{"formula": "Ag2FeSnSe4", "sg": "I-4", "xc": "r²SCAN", "magnetic moment [μB per atom]": 0.00}
{"formula": "K4BaTa6Si4O26", "sg": "Amm2", "xc": "r²SCAN", "magnetic moment [μB per atom]": 0.00}
{"formula": "In15Ge16TcTe48", "sg": "C2", "xc": "r²SCAN+rVV10", "remark": "the magnetic order is undecided", "magnetic moment [μB per atom]": 0.03}
{"formula": "TiNi15Si24", "sg": "P3m1", "xc": "r²SCAN", "magnetic moment [μB per atom]": 0.00}
{"formula": "cubic Laves phase CaPt2", "xc": "GGA-PBEsol", "magnetic moment [μB per atom]": 0.00}
{"formula": "Gd2Os", "sg": "Pnma", "xc": "r²SCAN", "remark": "the magnetic order is undecided", "magnetic moment [μB per atom]": 4.86}
{"formula": "FeNbTe3", "sg": "P21/m", "xc": "r²SCAN", "magnetic moment [μB per atom]": 0.00}
{"formula": "YNiGe3", "sg": "Cmmm", "xc": "r²SCAN", "magnetic moment [μB per atom]": 0.00}
{"formula": "ordered Tl2Te0.5Se2.5", "sg": "I4/m", "xc": "r²SCAN+rVV10", "magnetic moment [μB per atom]": 0.00}
{"formula": "beta-bismuth tetratitanate", "xc": "r²SCAN", "magnetic moment [μB per atom]": 0.00}
{"formula": "Tl16Hg7PtTe16", "sg": "P1", "xc": "r²SCAN+rVV10", "magnetic moment [μB per atom]": 0.00}
{"formula": "CaZrV2O8", "sg": "I-4m2", "xc": "r²SCAN+rVV10", "magnetic moment [μB per atom]": 0.00}
{"formula": "WNi", "sg": "P21/m", "xc": "r²SCAN", "magnetic moment [μB per atom]": 0.00}
{"formula": "Ru4Rh5", "sg": "R-3m", "xc": "r²SCAN", "magnetic moment [μB per atom]": 0.00}
{"formula": "Hf5Ir3", "sg": "P6122", "xc": "r²SCAN", "magnetic moment [μB per atom]": 0.00}
{"formula": "Y3SbTe2", "sg": "I4/mmm", "xc": "r²SCAN+rVV10", "magnetic moment [μB per atom]": 0.00}
{"formula": "Er5In2Sb2", "sg": "Cmce", "xc": "r²SCAN+rVV10", "remark": "4f moments left out; the magnetic order is undecided", "magnetic moment [μB per atom]": 0.09}
{"formula": "ordered Ta2.5Nb2.5W", "sg": "C2/m", "xc": "r²SCAN", "magnetic moment [μB per atom]": 0.00}
{"formula": "AgCu23Ta8Se32", "sg": "P-42m", "xc": "r²SCANh", "magnetic moment [μB per atom]": 0.00}
{"formula": "Mo3Ni3N", "sg": "Fd-3m", "xc": "r²SCAN+rVV10", "remark": "the magnetic order is undecided", "magnetic moment [μB per atom]": 0.00}
{"formula": "Li5Mn2Fe3O10", "sg": "P-1", "xc": "r²SCAN+U", "magnetic moment [μB per atom]": 0.00}
{"formula": "Cu16Zn7BeGe8S32", "sg": "P-42m", "xc": "r²SCANh", "magnetic moment [μB per atom]": 0.00}
{"formula": "orthorhombic CaVO3", "xc": "GGA-PBEsol", "remark": "the magnetic order is undecided", "magnetic moment [μB per atom]": 0.01}
{"formula": "Mn24Al5", "sg": "I-43m", "xc": "r²SCAN", "magnetic moment [μB per atom]": 0.00}
{"formula": "ordered TlSe0.5S0.5", "sg": "Fmmm", "xc": "r²SCAN", "magnetic moment [μB per atom]": 0.00}
{"formula": "Gd3AlTa12O36", "sg": "Cm", "xc": "r²SCAN", "remark": "the magnetic order is undecided", "magnetic moment [μB per atom]": 0.13}
{"formula": "Pt5TlAs", "sg": "P4/mmm", "xc": "GGA-PBEsol", "magnetic moment [μB per atom]": 0.00}
{"formula": "Zr2FeCo3", "sg": "R-3m", "xc": "r²SCAN", "magnetic moment [μB per atom]": 0.87}
{"formula": "wurtzite-stannite Cu2HgGeS4", "xc": "HSE", "magnetic moment [μB per atom]": 0.00}
{"formula": "Ta2N", "sg": "P-31m", "xc": "GGA-PBEsol", "magnetic moment [μB per atom]": 0.00}
{"formula": "Ca2AlF7", "sg": "Pnma", "xc": "r²SCAN", "magnetic moment [μB per atom]": 0.00}
{"formula": "VSe2I2", "sg": "C2/m", "xc": "r²SCAN+D4", "magnetic moment [μB per atom]": 0.00}